DFT results

When bulk GaAs0.5Sb0.5 (alloy, F-43m) is measured, the band gap is 0.81 eV. PBEsol gives Ga2AsSb (100) in No. 31 (d_slab = 10.4 Å) a calculated smallest direct gap of 0.586 eV.
LDA gives MgCdZnSeS2 in C2 a mean electron effective mass of 0.15 electron masses.
PBEsol gives the (10-10) surface of Rh2NiIn3 in P-3m1 (3.9 Å film) a work function of 4.18 eV.
LDA predicts that Sb replacing Te in Zn3S2Te in No. 186 (sublattice concentration 1/6) has a calculated gap between filled and empty levels of 0.000 eV.
r2SCAN gives Ir2Rh in No. 139 a density of states within about 0.2 eV of the Fermi level of 0.969 states/eV per atom and a mean Fermi velocity of 6.306 10⁵ m/s.
r2SCAN gives Hf2CrIr in No. 123 a volume of 17.0 Å³ per atom.
PBEsol+SOC gives FeCo5Ni2 (100) in No. 139 (d_slab = 3.5 Å) a density of states within about 0.2 eV of the Fermi level of 1.454 states/eV per atom, a largest spin moment on one atom of 2.894 μB and a largest orbital moment on one atom, in size of 0.102 μB.
SG4 predicts that Hf6Sn2Ge (10-10) in No. 189 (d_slab = 13.1 Å) has a density of states within about 0.2 eV of the Fermi level of 0.841 states/eV per atom.
optB88-vdW gives Pb replacing Sb (4-fold site) in BaPd2Sb2 in No. 129 (sublattice concentration 1/12) (remark: doubtful: it includes the strain energy of another functional's geometry) a substitution energy of 0.40 eV.
PBEsol predicts that MgNiSi in No. 129 has a density of states within about 0.2 eV of the Fermi level of 0.511 states/eV per atom.
TM predicts that Al replacing Sn (next to 6 Ag and 6 Sn) in Au2Ag7Sn3 in No. 38 (sublattice concentration 1/9) has a density of states within about 0.4 eV of the Fermi level of 0.307 states/eV per atom.
MACE-MPA-0+D3(BJ) (machine-learned potential) predicts that BiGaO3 in No. 26 has a formation energy of -1.76 eV per atom.